First-principles data

We ran HSE06-D3//r2SCAN+rVV10 on HCOOH adsorbed on the clean, buckled-dimer Si(100)-p(2×2) surface (adsorbed as the whole molecule, 0.85 per square nanometre) (remark: the same calculation in r2SCAN+rVV10 missed its lab check; at best metastable, as a reacted form is lower in r2SCAN+rVV10) and found that its E_ad (negative values indicate attraction to the surface) is -1.57 eV.